Simulation summary

| Formula | Case | Method | Remark | Energy change from the start of the path to s = 2.71 Å [meV per 4-atom cell] | Energy change from the start of the path to s = 3.26 Å [meV per 4-atom cell] | Energy change from the start of the path to s = 3.61 Å [meV per 4-atom cell] |
|---|---|---|---|---|---|---|
| monolayer SnSiS2 in the SnS structure, Si and S on top, Sn and S at the bottom | homogeneous ferroelectric switching, lattice constants fixed, s the path length over all atoms | r2SCAN+rVV10 | not checked against measurements; the gap closes away from the polar form, so it's sensitive to the k-mesh | 821.6 | 245.4 | 0.0 |